First-principles data

bare Cu(111), SiH3(NSi2H6) adsorbed on a full inhibitor layer of butanethiol (bound by BuSH → C4H9S* + ½ H2; 6.1 per nm²), less one molecule per cell,, 1.48 nm² cell, gas at 10 Pa
functional: transition-state theory on rev-vdW-DF2//r2SCAN+rVV10
remark: not checked against measurements; with estimated vibrations
log10(θ) at adsorption-desorption equilibrium for the intact molecule, 250 °C, reactions ignored: -8.9

amorphous HfO2 with 6.7×10¹⁴ OH/cm², MoCl5 adsorbed on a full inhibitor layer of trimethoxy(propyl)silane (bound by Si(nPr)(OMe)3 + H* → SiC5H13O2* + CH4O; 2.5 per nm²), 1.19 nm² cell, gas at 10 Pa
functional: transition-state theory on HSE06-D3(BJ)//r2SCAN+rVV10
remark: not checked against measurements; its electronic state is in doubt; one patch of a glass that a learned potential made; with estimated vibrations
log10(θ) at adsorption-desorption equilibrium for the intact molecule, 400 °C, reactions ignored: -9.2

W (110), bare, tetrakis(dimethylamido)hafnium adsorbed on a full inhibitor layer of butanethiol (bound by BuSH → C4H9S* + ½ H2; 6.1 per nm²), less one molecule per cell,, 1.48 nm² cell, gas at 10 Pa
functional: transition-state theory on rev-vdW-DF2//r2SCAN+rVV10
remark: not checked against measurements; the reference layer relaxed to a lower form; with estimated vibrations
log10(θ) at adsorption-desorption equilibrium for the intact molecule, 250 °C, reactions ignored: -10.6

clean (100)-oriented TiN surface, bis(acetylacetonato)dicarbonylruthenium adsorbed on a full inhibitor layer of aniline (bound by aniline → C6H6N* + ½ H2; 4.5 per nm²), 1.78 nm² cell, gas at 10 Pa
functional: transition-state theory on rev-vdW-DF2//r2SCAN+rVV10
remark: not checked against measurements; with estimated vibrations
log10(θ) at adsorption-desorption equilibrium for the intact molecule, 250 °C, reactions ignored: -10.6

amorphous Si3N4 surface with 4.3 NH2 nm⁻² and 4.3 NH nm⁻², tetrakis(dimethylamido)hafnium adsorbed on a full inhibitor layer of benzoic acid (bound by PhCOOH + NH2* → C7H5O2* + NH3; 4.3 per nm²), 1.16 nm² cell, gas at 10 Pa
functional: transition-state theory on r2SCAN+rVV10
remark: not checked against measurements; one patch of a glass that a learned potential made; the slab has a lower form; with estimated vibrations
log10(θ) at adsorption-desorption equilibrium for the intact molecule, 250 °C, reactions ignored: -8.8

Ru (0001), bare, (cyclopentadienyl)tris(dimethylamido)hafnium adsorbed on a full inhibitor layer of butyltrihydroxysilane (bound by Si(nBu)(OH)3 → SiC4H11O3* + ½ H2; 5.1 per nm²), 1.57 nm² cell, gas at 10 Pa
functional: transition-state theory on optB88-vdW//r2SCAN+rVV10
remark: not checked against measurements; with estimated vibrations
log10(θ) at adsorption-desorption equilibrium for the intact molecule, 250 °C, reactions ignored: -7.0

dried amorphous SiO2, with strained, exposed Si and 1.4 free OH per nm², tetrakis(dimethylamido)hafnium adsorbed on a full inhibitor layer of aniline (bound by aniline → C6H6N* + H*; 1.4 per nm²), 1.45 nm² cell, gas at 10 Pa
functional: transition-state theory on optB88-vdW//r2SCAN+rVV10
remark: not checked against measurements; one patch of a glass that a learned potential made; the slab has a lower form; with estimated vibrations
log10(θ) at adsorption-desorption equilibrium for the intact molecule, 250 °C, reactions ignored: -0.1

Mo (110), bare, Mo(CO)6 adsorbed on a full inhibitor layer of (dimethylamino)dimethyl(octyl)silane (bound by SiMe2(nOct)(NMe2) → SiC12H28N* + ½ H2; 2.6 per nm²), 1.54 nm² cell, gas at 10 Pa
functional: transition-state theory on r2SCAN+rVV10
remark: not checked against measurements; with estimated vibrations
log10(θ) at adsorption-desorption equilibrium for the intact molecule, 250 °C, reactions ignored: -8.1